Calculated properties

The V_Si–P complex in cobalt monosilicide in P2₁3 (P coordinated by 7 Co and 6 Si) was studied in r²SCAN, where its shortest P-Co distance equals 2.25 Å, its shortest P-Si distance equals 2.75 Å and its distance of P from the nearest ideal Si site (a vacated one) equals 0.02 Å.